| compound | symmetry | case | functional | remark | result |
|---|---|---|---|---|---|
| Zn3Zr | P63/mmc | - | DFT (PBEsol) | - | density of states within about 0.2 eV of the Fermi level 0.397 states/eV per atom |
| Ni3Cr3C2N2 | Cm | - | SevenNet-0 (machine-learned potential) | doubtful: the cell and its end members may not have kept one structure | energy of mixing from Cr3CN and Ni3CN in the Cmcm structure -125.7 meV/atom |
| AgPdF4 | P21/c | (001)-oriented surface, slab thickness = 5.6 Å | WC | doubtful: it includes the strain energy of another functional's geometry | surface energy 0.43 J/m² |
| Ir6ScSi4 | P-6m2 | arsenic-for-silicon substitution (As_Si) (6-fold site), 1 out of 12 | r2SCAN meta-GGA | - | density of states within about 0.4 eV of the Fermi level 0.323 states/eV per atom |